Computed values

1. Bi₂F₁₂Zn (P1̄), isolated sheet, 1 layer thick: r2SCAN+D3(BJ) electron affinity 7.82 eV